Computed values

Compound	Space group	Case	Functional	Result
wurtzite AlN	-	defect pair of a Be substitutional on Al and the N vacancy, charge +1, Cs symmetry, atom: the defect's Be, with 3 N as neighbours	HSE06 at r²SCAN's lattice	ω_E (stiffest axis, all other atoms clamped) 688 cm-1
diamond-cubic Ge	-	C–vacancy pair, at the measured lattice, charge -2, C3v symmetry, atom: the defect's C, with 3 Ge as neighbours	r2SCAN	ω_E (stiffest axis, all other atoms clamped) 616 cm-1; Einstein wavenumber along the intermediate principal axis (all other atoms fixed) 616 cm-1; ν̃_E (softest axis, all other atoms fixed) 269 cm-1
C	Fd3̄m, #227	defect pair of a substitutional Mg dopant and a substitutional N dopant, charge -1, C3v symmetry, atom: the defect's N, with 3 C and 1 Mg as neighbours	PBEsol at r²SCAN's lattice	ω_E (stiffest axis, all other atoms clamped) 922 cm-1
4H-SiC	-	defect pair of a Cl substitutional on C and the C vacancy, 4H polytype, charge +2, C1 symmetry, atom: the defect's Cl, with 4 Si as neighbours	r2SCAN	ω_E (stiffest axis, all other atoms clamped) 306 cm-1; Einstein wavenumber along the intermediate principal axis (all other atoms fixed) 303 cm-1; ν̃_E (softest axis, all other atoms fixed) 267 cm-1
HfSiO4	I41/amd	La on Hf's site next to Si on Hf's site, charge -2, C1 symmetry, atom: the defect's Si, with 3 O as neighbours	RPBE at r²SCAN's lattice	ω_E (stiffest axis, all other atoms clamped) 449 cm-1
molybdenite (MoS₂)	P6₃/mmc, #194	defect pair of a C substitutional on S and a Cl substitutional on S, 2H polytype, at the measured lattice, charge +1, C3v symmetry, atom: the defect's C, with 3 Mo as neighbours	r2SCAN	ω_E (stiffest axis, all other atoms clamped) 610 cm-1; Einstein wavenumber along the intermediate principal axis (all other atoms fixed) 604 cm-1; ν̃_E (softest axis, all other atoms fixed) 592 cm-1
polar orthorhombic HfO₂	Pca2₁, #29	defect pair of a Si substitutional on Hf and the O self-interstitial, charge +2, at a 3-fold site of O, C1 symmetry, atom: the defect's O with the shorter distance to its nearest O, with 1 O, 1 Si and 1 Hf as neighbours	r2SCAN	ω_E (stiffest axis, all other atoms clamped) 758 cm-1; Einstein wavenumber along the intermediate principal axis (all other atoms fixed) 563 cm-1; ν̃_E (softest axis, all other atoms fixed) 309 cm-1
monoclinic ZrO₂	P2₁/c, #14	defect pair of a Si substitutional on Zr and a F interstitial, charge -1, C1 symmetry, atom: the defect's F, with 1 Si and 7 O as neighbours	r2SCAN	ω_E (stiffest axis, all other atoms clamped) 798 cm-1; Einstein wavenumber along the intermediate principal axis (all other atoms fixed) 360 cm-1; ν̃_E (softest axis, all other atoms fixed) 342 cm-1